Calculated properties

r2SCAN+rVV10 gives Si2Sb2Te (No. 187) a computed band gap of 0.00 eV.

r2SCAN+rVV10 gives Bi2FeW (No. 8) a computed band gap of 0.00 eV.